formula; space group; system; method; result
tetragonal Pb2ZrNbO6; P4/mmm, tetragonal; at 20 GPa; PBE+SOC; DOS near E_F (about ±0.2 eV) 0.349 states/eV per atom
hexagonal Zn3PbTe4; P63mc, hexagonal; -; PBEsol; incompressibility 40 GPa
orthorhombic Co3Ni5B4; Amm2, orthorhombic; at 8 GPa; SCAN; "DOS near E_F (about ±0.4 eV) 0.639 states/eV per atom; spin polarisation of the electronic states near the Fermi level -39.92 %; maximum local spin moment 1.347 μB"
FeCo2NiB2; Fmm2; -1% biaxial strain in the (100) plane; PBEsol; "d_max from B to its first coordination shell 2.117 Å; (100) out-of-plane strain 1.075 %"